At the r2SCAN level, cerium chromium sulfide (CeCrS<sub>3</sub>) [Pnma] shows a Cr–S nearest-neighbor distance of 2.38 Å and a Ce–S nearest-neighbor distance of 2.95 Å.
At the r2SCAN level, Hf6RuIr5 [P2/m] shows a Hf–Ir nearest-neighbor distance of 2.73 Å and a Hf–Ru nearest-neighbor distance of 2.83 Å.
According to r2SCAN, Co<sub>3</sub>SiH [Pm-3m] has a Co–H nearest-neighbor distance of 1.75 Å and a Co–Si nearest-neighbor distance of 2.47 Å.
At the r2SCAN level, Pd3Cu4Ag [I4/mmm] shows a Pd–Cu nearest-neighbor distance of 2.57 Å and a Cu–Ag nearest-neighbor distance of 2.61 Å.
At the r2SCAN level, Sc2PdAl [P4/mmm] shows a Sc–Pd nearest-neighbor distance of 2.85 Å and a Sc–Al nearest-neighbor distance of 2.93 Å.
At the r2SCAN level, the La-Ir-Sn compound La<sub>3</sub>Ir<sub>2</sub>Sn<sub>4</sub> [C2/m] shows an Ir–Sn nearest-neighbor distance of 2.66 Å, a La–Ir nearest-neighbor distance of 3.12 Å and a La–Sn nearest-neighbor distance of 3.29 Å.
According to r2SCAN, the Sr-Sn compound Sr<sub>2</sub>Sn<sub>3</sub> [Immm] has a nearest-neighbour spacing d(Sn–Sn) of 2.95 Å and a Sr–Sn nearest-neighbor distance of 3.49 Å.
At the r2SCAN level, NH<sub>6</sub>PO<sub>4</sub> [I-42d] shows a N–H nearest-neighbor distance of 1.03 Å, a H–O nearest-neighbor distance of 1.20 Å and a P–O nearest-neighbor distance of 1.54 Å.
According to r2SCAN, the Sr-Ni compound Sr<sub>4</sub>Ni [Pm-3m] has a Sr–Ni nearest-neighbor distance of 3.01 Å and a nearest-neighbour spacing d(Sr–Sr) of 4.25 Å.
According to r²SCAN+rVV10, C6H12Cl4N2O2Sn [P-1] has a Sn–Cl nearest-neighbor distance of 2.40 Å.
At the r2SCAN level, Cs3RbK2F6 [C2/m] shows a K–F nearest-neighbor distance of 2.73 Å, a Rb–F nearest-neighbor distance of 2.82 Å and a Cs–F nearest-neighbor distance of 2.92 Å.
At the r2SCAN level, MoTl<sub>3</sub>O<sub>3</sub>F<sub>3</sub> [R3] shows a Mo–O nearest-neighbor distance of 1.76 Å, a Mo–F nearest-neighbor distance of 2.11 Å and a Tl–F nearest-neighbor distance of 2.66 Å.
According to r2SCAN, the Sr-Ca-Mg compound Sr<sub>2</sub>Ca<sub>3</sub>Mg<sub>3</sub> [Immm] has a Ca–Mg nearest-neighbor distance of 3.37 Å and a Sr–Mg nearest-neighbor distance of 3.54 Å.
At the r2SCAN level, Pd<sub>2</sub>Rh<sub>2</sub>Ce<sub>2</sub>LaSi<sub>4</sub> [Immm] shows a Rh–Si nearest-neighbor distance of 2.39 Å, a nearest-neighbour spacing d(Si–Si) of 2.43 Å, a Pd–Si nearest-neighbor distance of 2.45 Å, a Ce–Pd nearest-neighbor distance of 3.16 Å and a La–Si nearest-neighbor distance of 3.19 Å.
At the r2SCAN level, zirconium cobalt antimonide (Zr<sub>5</sub>CoSb<sub>3</sub>) [P6<sub>3</sub>/mcm] shows a Zr–Co nearest-neighbor distance of 2.62 Å, a nearest-neighbour spacing d(Zr–Zr) of 2.89 Å and a Zr–Sb nearest-neighbor distance of 2.96 Å.
According to r²SCAN+U, titanium vanadium fluoride (TiVF<sub>6</sub>) [R-3] has a Ti–F nearest-neighbor distance of 1.89 Å and a V–F nearest-neighbor distance of 2.03 Å.
According to r²SCAN+U+rVV10, Fr3FeCl5 [I4/mcm] has a Fe–Cl nearest-neighbor distance of 2.31 Å and a Fr–Cl nearest-neighbor distance of 3.46 Å.
At the r²SCAN+rVV10 level, C<sub>11</sub>H<sub>15</sub>N<sub>3</sub>O<sub>3</sub> [P2<sub>1</sub>] shows a C–H nearest-neighbor distance of 1.08 Å, a C–O nearest-neighbor distance of 1.24 Å, an O–N nearest-neighbor distance of 1.24 Å, a C–N nearest-neighbor distance of 1.34 Å and a nearest-neighbour spacing d(C–C) of 1.37 Å.
At the r2SCAN level, the Co-Ru compound CoRu<sub>3</sub> [Pmmn] shows a Co–Ru nearest-neighbor distance of 2.56 Å.
According to r2SCAN, the Sr-Rh-Zn compound SrRh<sub>2</sub>Zn<sub>2</sub> [I4/mmm] has a Rh–Zn nearest-neighbor distance of 2.50 Å and a Sr–Zn nearest-neighbor distance of 3.23 Å.
According to r²SCAN+U, Bi2FeSnO6 [P2_1/c] has a Fe–O nearest-neighbor distance of 2.07 Å, a Sn–O nearest-neighbor distance of 2.07 Å and a Bi–O nearest-neighbor distance of 2.23 Å.
According to r2SCAN, Li<sub>7</sub>O<sub>2</sub>Cl<sub>3</sub> [I4/mmm] has a Li–O nearest-neighbor distance of 1.89 Å and a Li–Cl nearest-neighbor distance of 2.52 Å.
At the r2SCAN level, LaMgNiGa2 [Imm2] shows a Ni–Ga nearest-neighbor distance of 2.36 Å, a Mg–Ni nearest-neighbor distance of 2.54 Å and a La–Ga nearest-neighbor distance of 3.21 Å.
At the r2SCAN level, the Fe-Pt-Cu compound FePt<sub>12</sub>Cu<sub>3</sub> [P4/mmm] shows a Fe–Pt nearest-neighbor distance of 2.73 Å, a Pt–Cu nearest-neighbor distance of 2.73 Å and a nearest-neighbour spacing d(Pt–Pt) of 2.73 Å.
According to r2SCAN, Ba3Cu6Ga5 [Immm] has a Cu–Ga nearest-neighbor distance of 2.49 Å, a nearest-neighbour spacing d(Cu–Cu) of 2.51 Å, a Ba–Cu nearest-neighbor distance of 3.31 Å and a nearest-neighbour spacing d(Ba–Ba) of 3.42 Å.
At the r2SCAN level, nickel aluminum silicide (Ni<sub>15</sub>Al<sub>4</sub>Si) [P4/mmm] shows a nearest-neighbour spacing d(Ni–Ni) of 2.44 Å, a Ni–Si nearest-neighbor distance of 2.44 Å and a Ni–Al nearest-neighbor distance of 2.48 Å.
At the r2SCAN level, rhodium germanide (Rh<sub>5</sub>Ge<sub>3</sub>) [Pbam] shows a Rh–Ge nearest-neighbor distance of 2.40 Å.
According to r2SCAN, BaLa<sub>2</sub>Te<sub>5</sub>O<sub>14</sub> [C2/c] has a Te–O nearest-neighbor distance of 1.85 Å, a La–O nearest-neighbor distance of 2.41 Å and a Ba–O nearest-neighbor distance of 2.75 Å.
At the r²SCAN+rVV10 level, K2PaI8 [C2/m] shows a Pa–I nearest-neighbor distance of 2.94 Å, a nearest-neighbour spacing d(I–I) of 3.25 Å and a K–I nearest-neighbor distance of 3.37 Å.
At the r²SCAN+rVV10 level, lithium barium lanthanum telluride (LiBa<sub>2</sub>LaTe<sub>4</sub>) [P2/m] shows a Li–Te nearest-neighbor distance of 3.19 Å, a La–Te nearest-neighbor distance of 3.21 Å and a Ba–Te nearest-neighbor distance of 3.45 Å.
At the r2SCAN level, strontium lanthanum tantalum oxide (Sr<sub>2</sub>LaTaO<sub>6</sub>) [P2<sub>1</sub>/c] shows a Ta–O nearest-neighbor distance of 2.00 Å, a La–O nearest-neighbor distance of 2.38 Å and a Sr–O nearest-neighbor distance of 2.50 Å.
According to r2SCAN, Ba2ZnGa3Ge4 [P-4m2] has a Ga–Ge nearest-neighbor distance of 2.57 Å, a Zn–Ge nearest-neighbor distance of 2.68 Å and a Ba–Zn nearest-neighbor distance of 3.44 Å.